First-principles data

Calculations on PtNiRu2 (space group P4mm) with MACE-MPA-0 (machine-learned potential) yield a c44 of 148.7 GPa, a Poisson's ratio (Voigt–Reuss–Hill average) of 0.267, a polycrystalline longitudinal sound velocity of 5.368 km s⁻¹, an isotropic aggregate V_S of 3.026 km s⁻¹ and a θ_D from the mean sound velocity of 418.9 K. Calculations on BaSb2O6 (space group P-31m) with DFT (PBEsol) yield a c44 of 34.63 GPa, a Poisson's ratio (Voigt–Reuss–Hill average) of 0.306, a polycrystalline longitudinal sound velocity of 5.164 km s⁻¹, an isotropic aggregate V_S of 2.728 km s⁻¹ and a θ_D from the mean sound velocity of 362.2 K. Calculations on ScZr2Zn5 (space group I4/mmm) with PET-MAD-S 1.6 (machine-learned potential) yield a c44 of 51.44 GPa, a Poisson's ratio (Voigt–Reuss–Hill average) of 0.328, a polycrystalline longitudinal sound velocity of 4.359 km s⁻¹, an isotropic aggregate V_S of 2.208 km s⁻¹ and a θ_D from the mean sound velocity of 285.5 K. With SevenNet-0 (machine-learned potential), we obtain for La2ZnPtO6 (space group R-3) a c44 of 49.41 GPa, a Poisson's ratio (Voigt–Reuss–Hill average) of 0.359, a polycrystalline longitudinal sound velocity of 5.014 km s⁻¹, an isotropic aggregate V_S of 2.354 km s⁻¹ and a θ_D from the mean sound velocity of 336.4 K. Calculations on BaAl2Ti2O8 (space group P-3) with SevenNet-l3i5 (machine-learned potential) yield a c44 of 22.44 GPa, a Poisson's ratio (Voigt–Reuss–Hill average) of 0.322, a polycrystalline longitudinal sound velocity of 5.718 km s⁻¹, an isotropic aggregate V_S of 2.933 km s⁻¹ and a θ_D from the mean sound velocity of 381.0 K. Calculations on LaCu2P2 (space group P-3m1) with PET-OMAD-S (machine-learned potential) yield a c44 of 24.17 GPa, a Poisson's ratio (Voigt–Reuss–Hill average) of 0.347, a polycrystalline longitudinal sound velocity of 4.833 km s⁻¹, an isotropic aggregate V_S of 2.341 km s⁻¹ and a θ_D from the mean sound velocity of 300.9 K. With PET-OMat-S (machine-learned potential), we obtain for V3Cr2Ru (space group P4/mmm) a c44 of 53.42 GPa, a Poisson's ratio (Voigt–Reuss–Hill average) of 0.338, a polycrystalline longitudinal sound velocity of 6.551 km s⁻¹, an isotropic aggregate V_S of 3.242 km s⁻¹ and a θ_D from the mean sound velocity of 463.7 K. Calculations on SrAuP (space group I-4m2) with MACE-MPA-0 (machine-learned potential) yield a c44 of 22.40 GPa, a Poisson's ratio (Voigt–Reuss–Hill average) of 0.311, a polycrystalline longitudinal sound velocity of 3.556 km s⁻¹, an isotropic aggregate V_S of 1.863 km s⁻¹ and a θ_D from the mean sound velocity of 216.0 K.